Computed values

ScOsH5 in #63; HSE; calculated bandgap 2.18 eV
Pt3Ge in Cmcm; r²SCAN; unscreened Drude plasma frequency ħω_p 3.87 eV; smallest principal Drude plasma energy ħω_p 3.40 eV; first (lowest) plasmon energy 22.80 eV; −ε′/ε″ (633 nm) 0.13; solar absorptance at zero transmittance 38 %; T_lum (film thickness 10 nm) 22 %